Computed values

- bare (100) face of TiN, reaction [C5H7O2]* + Mo(CO)6 → [C5H7O2]Mo(CO)5* + CO at a full inhibitor layer of acetylacetone (enol) (bound by Hacac → C5H7O2* + ½ H2; 3.4 per nm²), in-plane cell area 1.78 nm²: rev-vdW-DF2//r²SCAN+rVV10 (remark: not checked against measurements; from a constrained structure, not a true saddle; its electronic state is in doubt) activation barrier (from the adsorbed state) 4.33 eV